Calculated properties

Crystal  Space group  System  Method  Remark  Result
tetragonal WTaSe8  P422, tetragonal  -  PET-OMat-S (machine-learned potential)  -  volume 22.7 Å³ per atom
hexagonal Nb2SSe3  P-6m2, hexagonal  (0001) plane strained biaxially by +0.5%  GFN1-xTB (tight binding)  -  density of states within about 0.4 eV of the Fermi level 1.061 states/eV per atom; energy relative to the unstrained cell 0.486 meV/atom; mean in-plane stress, positive in tension 0.496 GPa
WMoSeTe3  P3m1  +2.25% shear strain between [11-20] and [1-100]  DFT (LDA)  -  computed smallest direct gap 1.014 eV
HfNbGe2O8  I-4  -  MACE-MPA-0 (machine-learned potential)  -  bulk modulus 203 GPa
tetragonal BiLiO2  P4mm, tetragonal  (100) plane strained biaxially by +4.5%  MACE-MPA-0+D3(BJ) (machine-learned potential)  doubtful: the cell's symmetry or starting geometry may have kept it from a lower structure  energy relative to the unstrained cell 1.388 meV/atom; mean in-plane stress, positive in tension 0.419 GPa
β-quartz SiO2  -  +2% [0001] uniaxial strain, lateral dimensions fixed  GLLB-SC  doubtful  hole mass (harmonic mean over directions) 3.971 m_e
CsCl-type TlCa  Pm-3m, cubic  -  DFT (PBEsol)  -  density of states within about 0.2 eV of the Fermi level 0.489 states/eV per atom; mean Fermi velocity 9.080 10⁵ m/s; Drude plasma energy (mean over directions) 6.406 eV; resistivity times mean free path, ρλ (mean over directions) 11.72 10⁻¹⁶ Ω m²
orthorhombic MoAl  Cmmm, orthorhombic  -  rev-vdW-DF2  -  computed band gap 0.00 eV
layered perovskite RuSr2O4  -  biaxially strained by -2.4% in the (001) plane, cell otherwise fixed  SevenNet-l3i5 (machine-learned potential)  -  energy relative to the unstrained cell 14.57 meV/atom; mean in-plane stress, positive in tension -7.595 GPa
tetragonal Co4Mn5V  P4/mmm, tetragonal  -  DFT (PBEsol)  doubtful  density 8.345 g/cm³; mean distance to the nearest neighbour 2.434 Å; lattice constant a 2.831 Å; lattice constant c 13.94 Å; mean distance from the Mn site to its first shell of neighbours 2.527 Å
rhombohedral Al2YLaO6  R32, rhombohedral  (0001) plane strained biaxially by +1.2%  DFT (PBE)  -  strain normal to the (0001) plane -0.554 %
cubic BiLi3  -  (001) plane strained biaxially by +2.4%  PBE+D3(BJ)  without LO-TO splitting  highest zone-center phonon 344 cm⁻¹